Simulation summary

At the r2SCAN on r2SCAN+rVV10 geometries level, a surface Hf atom (bonded to 6 O, and to Ru of the adsorbate; 1.9 Å below the adsorbate-free surface's top heavy atom) beside the adsorbed product of the step O-H* + Ru(EtCp)2 → O-Ru(EtCp)* + EtCpH on (-111)-oriented monoclinic HfO₂ after surface hydroxylation (2.3 × 10¹⁴ terminal and 2.3 × 10¹⁴ bridging OH groups/cm²) (coverage 0.76 per nm²) (remark: the product may have lower forms) shows a ground-state Bader charge of Hf of 2.55 e and a Bader charge on Hf in the core-hole state, including the charge of the hole of 2.63 e.